Computed values

Formula; Symmetry; Method; Result
hexagonal Lu₂Fe₁₂P₇ (lutetium iron phosphide); P6̄, hexagonal; DFT-r2SCAN; "mean atoms-in-molecules (AIM) charge on Lu 1.66 e; mean atoms-in-molecules (AIM) charge on Fe 0.34 e; mean atoms-in-molecules (AIM) charge on P -1.06 e"
tetragonal La₂Rh₃GaGe₄ (lanthanum rhodium gallium germanide); P4̄m2, tetragonal; DFT-r2SCAN; "width of the hyperbolic frequency range 0.00 eV; mean interband ε″ (800–2500 nm) 33"